{"formula": "monoclinic Si₇P₈", "sg": "C2/m, #12", "xc": "HSEsol", "enthalpy of formation [eV/atom]": -0.13}
{"formula": "rhombohedral PrCuO₂", "sg": "R-3m, #166", "xc": "r2SCAN+rVV10", "G-modulus [GPa]": 26, "Young's modulus E [GPa]": 73}